compound & space group & case & theory & remark & result \\
\hline
w-AlN & - & nitrogen-on-aluminum antisite defect, defect charge -2, total spin 1, approximate point group Cs & DD-PBE0 on HSE06 geometries & such values missed their lab check; not corrected for spin contamination; values under 150 MHz may be the supercell's & zero-field splitting D (spin-spin part only) 36042 MHz; size of the zero-field splitting E (spin-spin part only) 43 MHz \\
gas-phase reaction GaI3 + H2O → GaI2(OH) + HI & - & - & ωB97M(2)//PBE0-D3(BJ) & not checked against measurements; the saddle lies below the separated products; the barrier from the reactants' complex may be much higher & activation enthalpy at 298 K (one step, from separated reactants) 56.9 kJ/mol \\
bare W(110) & - & reaction [C5H7O2]* + Ru(tmm)(CO)3 → [C5H7O2]Ru(tmm)(CO)2* + CO (Ru(tmm)(CO)3 = tricarbonyl(trimethylenemethane)ruthenium) at a full inhibitor layer of acetylacetone (enol) (bound by Hacac → C5H7O2* + ½ H2; 2.7 per nm²), 1.48 nm² cell & rev-vdW-DF2//r²SCAN+rVV10 & not checked against measurements & reaction energy (from the separated reactants to the adsorbed products) 0.91 eV; reaction energy (from the separated reactants to the separated products) 2.49 eV \\
[NbOCl$_{2}$(OH)$_{2}$(H$_{2}$O)]⁻(aq) & - & singlet with a distorted octahedral ligand arrangement & ωB97M-V/SMD//B3LYP-D4 with no outer waters & - & lowest Wiberg bond order from Nb to Cl 0.56; highest Wiberg bond order from Nb to Cl 0.57; Wiberg bond order from Nb to oxo 1.83; Wiberg bond order from Nb to hydroxide 0.83; Wiberg bond order from Nb to water 0.15 \\
amorphous SiO$_{2}$ surface with an OH density of 4.1 nm⁻² & - & reaction WF6 → WF5* + F* at a full inhibitor layer of (dimethylamino)trimethylsilane (bound by SiMe3(NMe2) + H* → SiC3H9* + C2H7N; 2.8 per nm²), less one molecule per cell,, 1.45 nm² surface unit cell, gas-phase pressure of 10 Pa & transition-state theory on optB88-vdW//r²SCAN+rVV10 & not checked against measurements; an unconfirmed saddle; one patch of a glass that a learned potential made; the slab has a lower form; with estimated vibrations & log10 of the rate constant of the reaction from the adsorbed state in s⁻¹ (400 °C) 5.7 \\
vacuum-separated Hf$_{0.5}$Zr$_{0.5}$O$_{2}$ (110) slab containing 6 cation planes and constructed from the tetragonal structure (space group P42/nmc) & - & hkl relative to a 3.6 Å × 3.6 Å × 5.2 Å cell, alternating Hf and Zr cation planes, each surface covered with 2 H$_{2}$O per 26 Å² cell & r²SCAN+rVV10 & not checked against measurements; it may have no barrier to the lower form; sensitive to the arrangement of H; only metastable & magnitude of the difference between its faces' vacuum levels 0.01 eV; change in ionisation energy from the bare film (from the bulk band edge, mean of both faces) -2.12 eV \\
amorphous oxide of Ga and Zn in the atomic ratio 5:1 & - & Ga atom (neighbours O at 1.82, 1.84, 1.85 and 1.88 Å; nearest metal Ga at 3.05 Å; 4.55 Å from the defect) at an O vacancy (charge +1; the missing O was bonded to 2 Ga and 1 Zn; nearest metals Ga at 1.5 Å, Zn at 2.3 Å, Ga at 2.4 Å, Ga at 3.0 Å and Zn at 3.5 Å) & HSE06 on r²SCAN geometries & a learned potential made the glass; this form is never the stable one in HSE06 & net s spin on the atom (in its PAW sphere) 0.003 electrons; net p spin on the atom (in its PAW sphere) 0.004 electrons; net d spin on the atom (in its PAW sphere) 0.001 electrons \\
the second transition state in the aqueous cleavage of the Si-N bond of Si(NH2)2F-N(SiH3)2 (a cluster model of silicon nitride) by water & - & 3 further explicit waters, in pure water, associative path; at this point: 3 H transfers & ωB97M-V/SMD//B3LYP-D4 & - & Si-N Wiberg bond order (bond to the leaving group) 0.68; intrinsic atomic orbital charge on the central Si 1.78 e; intrinsic atomic orbital charge on the leaving N -1.32 e \\
amorphous In-Ga-Zn oxide (In:Ga:Zn = 2:1:3) & - & O atom (bonded to 4 In; 2.52 Å from the defect) at an O vacancy (charge 0; the missing O was bonded to 2 In, 1 Ga and 1 Zn; nearest metals Ga at 1.7 Å, In at 2.1 Å, In at 2.4 Å, Zn at 2.7 Å and Zn at 2.9 Å) & LAK on r²SCAN geometries & such values missed their lab check; a learned potential made the glass; it may ionize in a larger cell & quadrupole coupling C_Q of ¹⁷O -3.09 MHz \\
baddeleyite-type HfO$_{2}$ & - & hydrogen interstitial neighboring a fluorine dopant on an oxygen site, O site with Hf coordination number 3 and average bond distance 2.08 Å, supercell moment 0 μB for charge +2, 1 μB for charge +1 & HSE & one charge is never the lowest (negative U); the pair isn't bound at some charges; such energies were too low in their lab check & vertical photoionization energy (electron release from charge +1) 1.42 eV \\
an antiparallel bilayer of WSi2N4 in AbBcBbA CbBaBbC stacking & - & sites lettered from the bottom, anions in capitals & HSE06-D3(BJ) on r²SCAN+rVV10 geometries & not checked against measurements; sensitive to the layer spacing, which this method didn't relax & energy relative to AbBcBbA BaAcAaB stacking 61.64 meV per unit cell \\
second intermediate minimum along the reaction coordinate for Si–N scission by H$_{2}$SO$_{4}$ in the water-solvated silicon nitride model cluster Si(NHSiH$_{3}$)$_{2}$(OH)-NHSiH$_{3}$ & - & 3 further explicit waters, etchant at 1 mol/L, its parts already together, associative path; at this point: adduct & ωB97M-V/SMD//B3LYP-D4 & - & Si-N Wiberg bond order (bond to the leaving group) 0.41; intrinsic atomic orbital charge on the central Si 1.74 e; intrinsic atomic orbital charge on the leaving N -0.93 e \\
splitting of a free SiOClBr molecule into neutral SiOBr and Cl fragments & - & - & CCSD(T)//ωB97X-D3(BJ) & not checked against measurements & bond dissociation energy at 0 K 4.23 eV \\
Mo(NtBu)2(NMe2)2 adsorbed on hydroxylated α-Al2O3(0001), with 15.3 bridging OH per nm² & - & adsorbed without dissociation, 0.73/nm² & rev-vdW-DF2//r²SCAN+rVV10 & not checked against measurements & adsorption energy (negative if bound) -0.89 eV \\
the reaction CH3CHC(O)CHCHCHCH* + O* → CH3CHC(O)CHCHCHC* + OH* on Ir(111) & - & - & harmonic transition-state theory on rev-vdW-DF2 & this method missed its lab check on barriers & log10 of the forward rate constant in s⁻¹ (200 °C, per site at unit coverages) 0.0; log10 of the forward rate constant in s⁻¹ (300 °C, per site at unit coverages) 2.5; log10 of the forward rate constant in s⁻¹ (400 °C, per site at unit coverages) 4.2; log10 of the backward rate constant in s⁻¹ (300 °C, per site at unit coverages) 4.3 \\
Si(111), with one H on each top Si atom & - & Cl atom (bonded to Si of the surface; one of 2 alike) of reacted Cl2 (split into 2 × Cl (on Si)), coverage 0.87 per nm² & PBEsol ΔSCF on r²SCAN+rVV10 geometries & not checked against measurements; other products may be lower & core-level Cl 2p3/2 binding-energy shift (relative to Cl bonded to Cl in gaseous Cl2) -4.30 eV \\
bis(hexafluoroacetylacetonato)copper adsorbed on bare Cu(111) & - & adsorbed without dissociation, 0.67/nm² & vdW-DF2 & the same calculation in r2SCAN+rVV10 missed its lab check; partly dissociated, with a bond stretched by over 18% & adsorption energy (negative if bound) -1.55 eV \\
antiparallel stack of one upper PtS$_{2}$ layer and one lower GaS layer with the AbbA AcB stacking pattern & - & bottom-up stacking notation, uppercase anions, strained into a commensurate 1×1 cell & HSE06-D3(BJ) on r²SCAN+rVV10 geometries & not checked against measurements & electrostatic potential step (vacuum above minus below) -31.5 mV \\
Y$_{3}$Al$_{5}$O$_{12}$ garnet & - & germanium dopant on an yttrium site & r²SCAN with HSE06 band edges & the host's gap may be too narrow; this method missed its lab check & transition level above valence band (+1/-1) 3.23 eV; transition level below conduction band (+1/-1) 3.02 eV \\
gaseous CoH & - & name: cobalt monohydride & ωB97X-D3(BJ) & - & Co-H distance 1.533 Å \\
gaseous tBuNH2 & - & name: tert-butylamine & ωB97X-D3(BJ) & - & C-H bond length 1.103 Å; shortest C-C bond length 1.532 Å; longest C-C bond length 1.538 Å; C-N bond length 1.474 Å; N-H bond length 1.015 Å \\
cubic Y$_{2}$O$_{3}$ & Ia$\bar{3}$ & oxygen vacancy neighboring a nitrogen dopant on an oxygen site, charge -1, atom: Y with 1 N at 2.23 Å and 4 O at 2.28 to 2.37 Å, 2.2 Å from the defect & r²SCAN ΔSCF & such values missed their lab check, which had only other elements & core-level Y 3d binding-energy shift (relative to the same site in the perfect crystal) -1.21 eV; core-level Y 3d binding-energy shift (relative to the mean over Y's sites in the perfect crystal) -1.13 eV; initial-state part of the Y 3d shift (relative to the same site in the perfect crystal) -0.63 eV; final-state (screening) part of the Y 3d shift (relative to the same site in the perfect crystal) -0.58 eV \\
boron–bromine neutral-atom pair in isolation & - & energetically lowest electronic state obtained & scalar-relativistic r²SCAN & - & highest occupied orbital energy (1.5 Å apart) -5.20 eV; highest occupied orbital energy (1.6 Å apart) -5.50 eV \\
reaction 3 Al(CH3CH(CH2)CH3)3(g) + 1/2 [Cu(iPr-amd)]2(g) → CuAl2(s) + Al(CH3CH(CH2)CH3)2(iPr-amd)(g) + 7 CH3C(CH2)CH3(g) + 7/2 H2(g) & - & iPr-amd: N,N'-diisopropylacetamidinate & optB88-vdW//rev-vdW-DF2 & this method missed its lab check, putting depositions too far uphill & electronic reaction energy 2.54 eV; reaction free energy with each gas at 1 bar (200 °C) -4.03 eV; reaction free energy with each gas at 1 bar (300 °C) -5.19 eV; reaction free energy with each gas at 1 bar (400 °C) -6.36 eV \\